DFT results

Formula & Symmetry & Theory & Remark & Energy of mixing from PbTe and SnTe in the Fm-3m structure [meV/atom] \\
\hline
PbSnTe2 & P4/mmm, #123 & r²SCAN & doubtful: it includes the strain energy of another functional's geometry & 7.587 \\